Calculated properties

r²SCAN with independent particles and HSE06's gap, at 589 nm predicts that trigonal Ac7Ca14P6NI28 in P3 (gap: HSE06, wavelength: 589, thickness: 500) has a refractive index at 589 nm (for photon energies below the direct gap) of 2.22 and a birefringence at 589 nm (if below the direct band gap) of 0.108. r²SCAN+rVV10 predicts that monoclinic Na3GeTeSe2 in P21/c has an elastic shear modulus of 13 GPa and a Young's modulus of 34 GPa. HSE06 gives monoclinic thorium titanate (ThTi2O6) in C2/c (spin polarization neglected) a calculated band gap of 4.97 eV. r2SCAN gives neutral V_N in hexagonal Mg3AsN in P63/mmc a ΔM_tot per vacancy of 0.99 μB. r²SCAN+rVV10 gives orthorhombic Cs5B2C4 in C2221 a net spin moment of 0.00 μB/atom. SCAN predicts that Ba3SiTe5 in P4/ncc has a calculated density of 5.26 g cm⁻³. r2SCAN predicts that He_i in trigonal WHf2Lu6C8 in P-31m has a ΔM_tot of the cell on adding one He atom of -0.88 μB. r2SCAN predicts that rhombohedral diyttrium tritelluride (Y2Te3) in R-3m has a K_0 of 19 GPa. r²SCAN+rVV10 predicts that tetragonal Al7Ir4Ru8Cs2Ge3Si2 in P4mm has an elastic shear modulus of 55 GPa and a Young's modulus of 133 GPa. r²SCAN+rVV10 gives the (0001) surface of CaSn2N2 in R-3m a surface formation energy of 0.16 J/m^2. r2SCAN predicts that the (101) surface of Ni2SnSb in Pmmn has a r2SCAN E_ads(H2, molecular) of -0.10 eV. r²SCAN+rVV10 gives orthorhombic ScAcS3 in Pnma a volume of 23.7 Å³ per atom.